the transition state of the gas-phase addition WOF4 + SiCl(CH3)3 → W(Si(CH3)3(O))ClF4 (singlet PES) was studied in ωB97X-D3(BJ), where its imaginary frequency ν‡ (absolute value) equals 192 cm⁻¹ and its Hirshfeld partial charge summed over the first reactant's atoms equals -0.14 e.
Mg-doped monoclinic HfO<sub>2</sub> (P21/c) with 3.12% of cation sites doped, charge-compensating O vacancies on 1.56% of O sites and uncompensated O vacancies on a further 1.56% (fully relaxed, single Hf<sub>31</sub>MgO<sub>62</sub> SQS) was studied in DFT-LDA (remark: not checked against measurements), where its energy relative to the polar o-phase (Pca2_1) equals -42.0 meV per formula unit.
Within LDA on r²SCAN+rVV10 geometries, a free-standing (101) slab of polar orthorhombic (Pca21) Hf<sub>0.5</sub>Zr<sub>0.5</sub>O<sub>2</sub> with 8 cation layers (spontaneous polarization along c, Hf/Zr/Hf/Zr plane sequence, top and bottom surfaces each with 3 HF added per 37 Å²) (remark: not checked against measurements; includes the effect of the field from its faces' net charge; the bare film is only metastable; it may have no barrier to the lower form; only metastable) is found to have a ΔE<sub>ads</sub> per HF vs. the bare slab (exothermic if negative) of -2.186 eV.
Within r²SCAN, diffusion of the pair of substitutional P and a vacancy on Al sites along the Σ3 (112)[1-10] symmetric tilt grain boundary in L12 Al3Sc (remark: not checked against measurements) is found to have a migration activation energy E<sub>a</sub>,m parallel to [1-10] of 1.45 eV, a migration activation energy E<sub>a</sub>,m parallel to [11-1] of 1.75 eV, a minimum migration barrier over directions, relative to the bulk value of 0.16 eV and a migration barrier in the easiest direction minus the bulk's, plus the segregation energy of -1.39 eV.
Within r²SCAN+rVV10, the band of the Al-O stretch of OH bonded to two Al (mixed with the Al-O stretch of OH bonded to two Al and Ti; the lower in wavenumber of 2 such; one mode per cell) at the reacting site after the step O-SiMe3* + TiCl4 → O-TiCl3* + SiMe3Cl (earlier: SiMe3(NMe2) binds at O-H and loses NMe2 as HNMe2) on hydroxylated α-Al2O3(0001), with 15.3 bridging OH per nm² (1.4 nm² cell) (remark: the product may have lower forms) is found to have an average interatomic distance in the bonds that stretch of 1.836 angstrom and a Cartesian interatomic force constant along the bond of 9.1 eV/Å².
Within r²SCAN, brittle cleavage parallel to the (111) crystallographic plane of BeTe (No. 216) (split across an interplanar gap of 2.45 Å, exposing beryllium on one face and tellurium on the opposite face) is found to have a bonds cut per unit area of the cleavage plane of 7.2 per nm² and a longitudinal elastic constant normal to the plane of 129 GPa.
Within r²SCAN+rVV10, a C atom (in C4H10N; bonded to 3 H and C; C-C 1.52 Å) of reacted Hf(NEt2)4 (split into C12H30HfN3 (on O) and C4H10N (on Mo)) on O(2×1)/Mo(110) with threefold-hollow adsorption at θ_O = 0.5 (surface coverage 0.55 nm⁻²) (remark: other products may be lower) is found to have an interatomic distance between bonded C and H atoms of 1.09 angstrom and a height above the topmost non-hydrogen atom of the adsorbate-free surface of 2.4 angstrom.
A surface Co atom (bonded to 9 Co, and to S of the adsorbate; 0.1 Å above the adsorbate-free surface's top heavy atom; one of 3 alike) beside reacted SOCl2 (split into S (on Co), O (on Co) and 2 × Cl (on Co)) on clean Co(0001) (surface coverage 1.19 nm⁻²) was studied in PBEsol ΔSCF on r²SCAN+rVV10 geometries (remark: its calibration, in a metal, may not carry over; other products may be lower; about the mean of a spin-split line), where its binding energy of the Co 2p3/2 photoemission line (zero at the Fermi level, calibrated using one measured line) equals 778.22 eV.
Within HSE, a defect pair of Mg replacing Ga and Be replacing Ga (Mg<sub>Ga</sub>–Be<sub>Ga</sub>) in wurtzite GaN (No. 186) (charge -1, spin 1/2, about C1 symmetry, nucleus: N with 1 Be at 1.83 Å, 2 Ga at 1.96 to 1.97 Å and 1 Mg at 2.21 Å, with the most spin) is found to have a principal component of A(¹⁴N) with the smallest absolute value of -9.89 MHz, a ¹⁴N A-tensor eigenvalue of intermediate magnitude of -10.3 MHz, a largest-magnitude principal component of the nitrogen-14 hyperfine interaction of 86.8 MHz and a core polarisation term of the ¹⁴N isotropic HFCC of -32.8 MHz.
Co replacing Al (Co<sub>Al</sub>) in RhAl (No. 221) (element-rich limits at μ<sub>i</sub> = μ<sub>i</sub>(pure element) or where a vacancy formation energy reaches zero, other compounds neglected) was studied in PBEsol on r²SCAN geometries (remark: not checked against measurements), where its defect formation energy of dissolved Co, Rh-rich chemical potentials, bulk Co reference equals 0.18 eV and its defect formation energy of dissolved Co, Al-rich chemical potentials, bulk Co reference equals 2.11 eV.
Within r²SCAN, an O atom (bonded to 1 In and 3 Zn; 3.41 Å from the defect) at interstitial H (charge -1; as H on metal; nearest metals Zn at 1.6 Å, Zn at 1.7 Å, In at 3.0 Å, Zn at 3.0 Å and In at 3.1 Å) in amorphous In-Zn oxide (In:Zn = 1:3) (remark: not checked against measurements; a learned potential made the glass; the structure isn't a minimum in HSE06; usually not the lowest form at this charge; without the cell's charged background, about 0.2 eV higher per unit of positive charge; with the core hole its sign may differ) is found to have an initial-state O 1s core-level binding energy shift relative to the O average in the defect-free film of 0.11 eV and an initial-state ΔBE(O 1s) vs. the same atom without the defect of -0.04 eV.
Within r²SCAN, tungsten-doped cubic SrTiO<sub>3</sub> (space group Pm-3m), 12.5% Ti-site substitution, 2.1×10²¹ cm⁻³ (regularly spaced neutral dopants, constrained to the pristine r2SCAN cell, no SO coupling) (remark: not checked against measurements) is found to have a shift of the lowest split CBM level upon doping of -0.184 eV, a CB-edge spectral weight in the lowest split level of 70 %, a ΔE of the second-lowest split CBM level (doped minus undoped) of 0.223 eV and a Bloch spectral weight of the next-to-lowest level of the split CB edge of 28 %.
Within RPBE//rev-vdW-DF2, the reaction SiCl4* → SiCl3* + Cl* on Rh(100) (remark: not checked against measurements) is found to have a ΔE<sub>r</sub> (each adsorbed species calculated separately) of -1.66 eV.
The reaction H* → H(g) (desorption of a radical) at a surface Ga atom on otherwise clean GaP(110) (a neighbouring P bears nothing, 1.25 nm² cell) was studied in r²SCAN+rVV10, where its length of the Ga-H bond before it breaks equals 1.55 angstrom.
2H-MoS2 (P63/mmc) with N on 1.56% of the S sites (5.8×10²⁰ cm⁻³) (bulk layered crystal, periodic array of neutral dopants, at the undoped r2SCAN+rVV10 lattice, no spin-orbit coupling) was studied in LAK on r²SCAN+rVV10 geometries (remark: not checked against measurements), where its energy of the conduction valley at K relative to the band edge in the undoped host equals 0.039 eV and its change in the K-point conduction valley energy measured from the band edge due to doping equals -0.064 eV.
a 6-atom Co cluster on bare CoSi2(111), ending in a Si-Co-Si trilayer (most stable flat-lying geometry) was studied in r²SCAN+rVV10 (remark: the flat form isn't level), where its closest Co···Co contact within the cluster equals 2.38 angstrom, its nearest-neighbour distance to surface Si equals 2.24 angstrom, its Q<sub>Bader</sub> of the cluster equals -0.64 e, its cluster net spin magnetic moment from Hirshfeld analysis equals 8.9 μB and its cluster/support interaction energy with the isolated cluster kept at its adsorbed geometry (positive for attraction) equals 19.96 eV.
Within RPBE on rescaled r²SCAN geometries, a C interstitial defect (C<sub>i</sub>) in TiSi<sub>2</sub> (No. 63) (a further low-energy position, C adjacent to 3 Si and 2 Ti, 1.77 Å off the closest undisplaced Ti site) (remark: not checked against measurements) is found to have a ΔE without ZPE vs. the lowest-energy r2SCAN site (C next to 3 Si and 2 Ti) of 0.11 eV.
Within r²SCAN, a free-standing 0.65 nm thick (0001) film of Os (P63/mmc) (3 atomic layers, with 7.7 O atoms/nm² adsorbed in an ordered layer on the top face) is found to have an adsorbate height h_O measured from the film's topmost atom of 1.21 angstrom and a shortest O–Os adsorbate–substrate distance of 2.03 angstrom.
Within RPBE//r²SCAN+rVV10, the reaction CoCp2 → Co(C5H5)* + C5H5* (dissociative adsorption) on clean Ru(0001) (1.01 nm² supercell) (remark: r2SCAN+rVV10 missed its lab check on barriers; a lower path may exist; the saddle may be that of another motion) is found to have a forward reaction barrier from the adsorbed state of 0.64 eV and a transition-state energy relative to the separated reactants of 0.67 eV.
I(ads) on Al<sub>3</sub>Ta(110) (Al termination, C precoverage 8.6 nm⁻²) (supercell area of 1.4 nm²) was studied in rev-vdW-DF2 (remark: the surface itself rearranges; the layer rearranges into a lower form than its reference; the layer has a lower arrangement that the search missed; may include a further rebuilding of the surface), where its shortest I-Al distance (adsorbate I, surface Al) equals 2.70 angstrom.
An O atom (neighbours Ga at 1.95 Å (which has 4 O), Zn at 1.98 Å (4 O), In at 2.14 Å (5 O), In at 2.27 Å (6 O)) in amorphous In-Ga-Zn oxide (In:Ga:Zn = 5:1:6) (defect-free, quenched sample 6, 1 eV broadening, energy scale calibrated to ZnO's measured peak) was studied in LAK with a full core hole on r²SCAN geometries (remark: not checked against measurements; a learned potential made the glass), where its σ<sub>peak</sub> (O K-edge absorption, 1st of 3 peaks) equals 1.04 Mb, its peak absorption cross section at the oxygen K edge (2nd peak out of 3) equals 0.83 Mb and its peak absorption cross section σ<sub>peak</sub> at the oxygen K edge (3rd peak out of 3) equals 0.34 Mb.
Within HSE, interstitial Co in Ge4Se3S (P-1) (an ordered alloy, with the pure elements as reservoirs) (remark: a lower state may be missing; a hybrid suits this metal reservoir poorly; not checked against measurements) is found to have a defect formation energy at mid-gap of 0.39 eV, an equilibrium charge state for a mid-gap Fermi level of 1 e, an energy of formation for net charge +2 with the electron chemical potential at the VBM of -0.64 eV, an energy of formation for net charge +1 with the electron chemical potential at the VBM of -0.35 eV, an energy of formation for net charge 0 with the electron chemical potential at the VBM of 0.76 eV and an energy of formation for net charge -1 with the electron chemical potential at the VBM of 2.01 eV.
Au replacing C (Au<sub>C</sub>) in NbC (No. 225) (element-rich limits at μ<sub>i</sub> = μ<sub>i</sub>(pure element) or where a vacancy formation energy reaches zero, other compounds neglected) was studied in optB86b-vdW on r²SCAN geometries (remark: not checked against measurements), where its defect formation energy of dissolved Au, Nb-rich chemical potentials, bulk Au reference equals 4.17 eV and its defect formation energy of dissolved Au, C-rich chemical potentials, bulk Au reference equals 4.29 eV.
Within DD-r²SCAN, interstitial P in zinc-blende InP (F-43m) (net spin 0 μB at charge +1 and 1 μB at charge 0) (remark: a lower electronic state was found; such values missed their lab check) is found to have a ΔE<sub>rel</sub> at q = +1, initial geometry q = 0 of 0.79 eV.
the gas-phase protolysis WO2Cl2 + CH3C(O)OH → WO2(CH3C(O)O)Cl + HCl was studied in PBE0-D3(BJ)//ωB97X-D3(BJ) (remark: the same calculation in ωB97M-V missed its lab check on transition metals' reaction enthalpies), where its enthalpy change from reactants to products at 298 K equals 5.0 kJ mol⁻¹.
the H-transfer step from adsorbed CH<sub>2</sub>OH to the Ir(100) surface, CH<sub>2</sub>OH* → CHOH* + H* was studied in optB88-vdW//rev-vdW-DF2 (remark: the same calculation in rev-vdW-DF2 missed its lab check; the saddle is mainly another motion than the bond's breaking), where its activation energy from the adsorbed reactant equals 0.35 eV.
The etch step (*N)2SiF2 + HF(g) + NH3(g) → (*N)SiF3 + *NH + NH3(g) (HF breaking the Si-N back bond, with NH3 as the proton's relay; once the site has reacted with 1 HF) on NH<sub>2</sub>/NH-terminated a-Si<sub>3</sub>N<sub>4</sub> (4.3 NH<sub>2</sub> nm⁻², 4.3 NH nm⁻²) (central Si with r(Si–F) = 1.59, 1.60 Å and r(Si–N) = 1.71, 1.73 Å before reaction, scissile bond 1.71 Å, A<sub>cell</sub> = 1.16 nm²) was studied in RPBE//r²SCAN+rVV10 (remark: not checked against measurements; its edge-sharing tetrahedra may be unusually reactive; one patch of a glass that a learned potential made; one site of one small amorphous model; the surface is metastable, as it has a lower form), where its overall reaction energy (isolated reactants to isolated products) equals -0.49 eV and its reaction energy before product desorption (relative to isolated reactants) equals -0.46 eV.
Within PBEsol on HSE06 geometries, Ga on Si's site next to a vacancy of C in 4H-SiC (P63mc) (4H polytype, charge 0, spin 1/2, on the hexagonal site of Si and the quasi-cubic site of C, about Cs symmetry, nucleus: Si with 3 C at 1.87 to 1.91 Å, 3.19 Å from the atom with the most spin, mean of 2 alike) is found to have a net spin within the atom's Voronoi cell of 0.099 electrons.
The band of the rock of CH3 bonded to N (the 3rd highest in wavenumber of 3 such; 2 modes per cell) at the reacting site after the step O-H* + Mo(NtBu)2(NMe2)2 → O-Mo(NtBu)2(NMe2)* + HNMe2 on (101)-oriented alpha-cristobalite SiO<sub>2</sub> with 4.9 Q3 Si-OH surface sites per nm² (1.6 nm² surface cell) was studied in rev-vdW-DF2 (remark: not checked against measurements; the product may have lower forms), where its IR intensity per cell from the dynamic dipole normal to the surface equals 150 km/mol.
a bilayer of GaSe-type In2SSe (S-In-In-Se from the bottom) on GaSe-type In2SSe (Se-In-In-S from the bottom) with its upper layer shifted 5/12 of the cell's long diagonal from AbbA AccA stacking (sites lettered from the bottom, anions in capitals, AbbA BaaB is at 1/3) was studied in r²SCAN+rVV10 (remark: not checked against measurements), where its stacking energy relative to AbbA BaaB equals 12.64 meV per unit cell and its vdW gap d<sub>vdW</sub> (atomic plane to atomic plane) equals 3.080 angstrom.
the transition state of the gas-phase ligand exchange WHCl4 + SiH4 → WH2Cl3 + SiH3Cl (doublet path) was studied in ωB97X-V, where its length of the forming Si–Cl bond equals 2.40 angstrom and its Mayer bond index for the forming Si-Cl bond equals 0.58.
A defect pair of a missing N atom and Be replacing Al (v<sub>N</sub>–Be<sub>Al</sub>) in wurtzite AlN (No. 186) (ground-state structure at each charge state q) was studied in HSE (remark: not checked against measurements), where its (+1/0) charge transition level above the VBM at -1.5% hydrostatic volume change equals 1.605 eV, its (+1/0) charge transition level above the VBM at +1.5% hydrostatic volume change equals 1.758 eV, its thermodynamic transition level ε(+1/0) relative to the valence band maximum under -2% biaxial strain in the (001) plane equals 1.710 eV, its thermodynamic transition level ε(+1/0) relative to the valence band maximum under +2% biaxial strain in the (001) plane equals 1.659 eV, its thermodynamic transition level (+1/0) relative to the valence band maximum, uniaxial stress along [100] giving -1% strain, energetically preferred orientation equals 1.683 eV and its thermodynamic transition level (+1/0) relative to the valence band maximum, uniaxial stress along [100] giving +1% strain, energetically preferred orientation equals 1.671 eV.